First-principles data

IrCuO4 (I41md), neutral O vacancy (next to 1 Cu and 2 Ir), 24-atom cell | DFT-r2SCAN | average outward movement of the atoms coordinating the defect site 0.076 Å | greatest distance moved by any host atom 0.191 Å
trigonal Mg3CdZn4O8 (P3m1), point defect Va_Zn^0 (site 1 of 4), simulation box of 48 atoms | DFT-r2SCAN | average outward movement of the atoms coordinating the defect site 0.266 Å | greatest distance moved by any host atom 0.273 Å
B2 WMo, point defect Mo_W^0, simulation box of 32 atoms | DFT-r2SCAN | average outward movement of the atoms coordinating the defect site -0.002 Å | greatest distance moved by any host atom 0.002 Å
tetragonal CaFeIrP2 (I-4m2), point defect P_Fe^0, simulation box of 25 atoms | DFT-r2SCAN | average outward movement of the atoms coordinating the defect site 0.285 Å | greatest distance moved by any host atom 0.290 Å